(100) surface of molybdenum, initially bare, with 10.1 nitrogen atoms added per square nanometer, recoil ejection of Mo from the surface, surface-normal outward recoil, E_r = 7.634 eV, Mo with 9 Mo-Mo / 4 Mo-N bonds to the surface, 0.25 Å below the topmost atom, lateral cell 0.79 nm², 0 K, one trajectory
functional: r2SCAN molecular dynamics
F_restoring on Mo at t = 176.58 fs: 0.38 eV/Å
F_restoring on Mo at t = 227.11 fs: 0.21 eV/Å